DFT results

With r²SCAN, we obtain for ScRhGa3 in Pnma a density of 6.89 g/cm3, an E_hull (compound itself excluded from the hull) of 91 meV/atom, a cohesive energy of 4.24 eV per atom and a DOS at EF of 0.33 per eV per atom. Calculations on Cu3PSe2S2 in Pmn2_1 with r²SCAN yield a density of 4.92 g/cm3, an E_hull (compound itself excluded from the hull) of 19 meV/atom and a cohesive energy of 3.52 eV per atom.